Computed values

Calculations on electrons in BaAl(BO3)F2 (BABF) in P-62c, hexagonal with HSE06 + SOC yield a Seebeck coefficient at room temperature and a carrier concentration of 1e+18 cm⁻³ of -392 μV K⁻¹, a Seebeck coefficient at room temperature and a carrier concentration of 1e+19 cm⁻³ of -202 μV K⁻¹ and a Seebeck coefficient at room temperature and a carrier concentration of 1e+20 cm⁻³ of -60 μV K⁻¹.
With r2SCAN+rVV10, we obtain for GeTeSe in P1, triclinic (at 600 K) a phonon frequency below which 50% of the heat is carried of 37 1/cm and a phonon frequency below which 90% of the heat is carried of 85 1/cm.
With HSE06 + SOC, we obtain for holes in InAg2BSe4 in I-4, tetragonal a Seebeck coefficient at 600 K and a carrier concentration of 1e+18 cm⁻³ of 724 μV K⁻¹, a Seebeck coefficient at 600 K and a carrier concentration of 1e+19 cm⁻³ of 526 μV K⁻¹, a Seebeck coefficient at 600 K and a carrier concentration of 1e+20 cm⁻³ of 330 μV K⁻¹ and a Seebeck coefficient at 600 K and a carrier concentration of 1e+21 cm⁻³ of 148 μV K⁻¹.
Calculations on Sb2AsSe2 in C2/m, monoclinic with HSE06 + SOC yield a σ/τ (undoped, best-conducting axis, 300 K) of 0.012 ×10¹⁸ per Ω m s, a σ/τ (undoped, best-conducting axis, 600 K) of 0.48 ×10¹⁸ per Ω m s, a σ/τ (undoped, best-conducting axis, 900 K) of 2.2 ×10¹⁸ per Ω m s, a σ/τ (no doping, second principal direction, T = 300 K) of 0.0038 ×10¹⁸ per Ω m s, a σ/τ (no doping, second principal direction, T = 600 K) of 0.15 ×10¹⁸ per Ω m s and a σ/τ (no doping, second principal direction, T = 900 K) of 0.62 ×10¹⁸ per Ω m s.
With DFT (r2SCAN), we obtain for Ag2O3 (silver(III) oxide) in Fdd2, orthorhombic a specific heat capacity at constant volume cV (T = 298 K) of 0.368 J g⁻¹ K⁻¹.
With DFT (r2SCAN), we obtain for Ga2Sc in Imma, orthorhombic an ωp (E ∥ a) of 4.0 eV, a plasma energy ħω_p in the b direction of 4.9 eV and a Drude plasma energy ħω_p in the c direction of 4.1 eV.
Calculations on Y2CuS2O14Te2 in P-1, triclinic with r2SCAN and HSE06 yield a strongest infrared line wavenumber of 1188 1/cm, a maximum IR mode intensity of 2336 km/mol, a total IR intensity of 14964 km/mol and a frequency of the highest polar LO mode of 1252 1/cm.
Calculations on half-Heusler LuNiSb in F-43m with DFT (r2SCAN) (remark: signs depend on the cell's orientation) yield a piezoelectric constant e14 of 0.32 C m⁻².